Computed values

[ωB97M-V//r2SCAN+rVV10] solid ZnCl2 (Pna21), etch reaction ZnCl2(s) + C2H6(g) → ZnCl(C2H5)(g) + HCl(g) (remark: only r2SCAN+rVV10 has a lab check's verdict): overall reaction energy per atom removed = 3.03 eV
[binary-encounter-Bethe (BEB) theory on Hartree-Fock orbitals with an ωB97M-V threshold] gaseous SnOF2, name: difluorooxotin (remark: not checked against measurements): total electron impact ionisation cross-section at 100 eV = 6.37 Å², total electron impact ionisation cross-section at 200 eV = 5.60 Å², total electron impact ionisation cross-section at 500 eV = 3.58 Å², total electron impact ionisation cross-section at 1000 eV = 2.25 Å²
[DFT-r2SCAN] wurtzite-type Al0.67Sc0.33N doped with magnesium on 8.33% of the cation sites and oxygen on 8.33% of the anion sites, zero stress, one Al28Sc16Mg4N44O4 SQS supercell, best unconstrained minimum-energy path found for switching 48 f.u. (remark: not checked against measurements): transition-state energy for polarization switching, relative to the initial polar state = 58.8 meV per formula unit
[r2SCAN ΔSCF on r2SCAN+rVV10 geometries] bare W(110) surface, Ru atom (in C8H10O2Ru; bonded to 6 C, and to 2 W of the surface) of reacted tricarbonyl(2,3-dimethylbutadiene)ruthenium (split into C8H10O2Ru (on W) and CO (on W)), adsorbed at a surface density of 0.88 × 10¹⁴ per cm² (remark: its lab check passed, but had no case like this; its calibration, in a metal, may not carry over; other products may be lower; less sure for a transition metal in a compound): binding energy of the Ru 3d5/2 photoemission line (zero at the Fermi level, calibrated using one measured line) = 280.40 eV
[DFT-r2SCAN] cubic AlNi (Pm-3m), vanadium at the nickel position: defect relaxation volume (216-site supercell) = 6.7 Å³, minimum interatomic distance between the defect atom and Al = 2.56 Å, Bader charge of the V defect atom = 0.03 e, local magnetic moment of the V defect atom, positive when parallel to the cell's total moment = 2.00 Bohr magnetons
[scalar-relativistic r2SCAN] an isolated pair of neutral Ti and Ga atoms, lowest electronic state found, relative to the separate atoms (remark: not checked against measurements): two-body interaction energy at 0.25 Å separation = 7472.4 eV, two-body interaction energy at 0.3 Å separation = 4833.5 eV, two-body interaction energy at 0.35 Å separation = 3306.6 eV, two-body interaction energy at 0.4 Å separation = 2363.4 eV, two-body interaction energy at 0.45 Å separation = 1673.5 eV, two-body interaction energy at 0.5 Å separation = 1182.1 eV
[RPBE] S on the Al site at the (101)[010] symmetric tilt grain boundary in θ-CuAl2, solute coverage of one atom per 0.92 nm² (remark: not checked against measurements; a lower structure of the clean boundary exists): ΔW_sep per solute atom (Rice-Wang), as-cleaved solute site, negative for embrittlement = -0.81 eV
[ωB97M-V//ωB97X-D3(BJ)] gas-phase dissociation ScMe2(OH) → ScMe2 + OH (remark: not checked against measurements): BDE(0 K) = 5.52 eV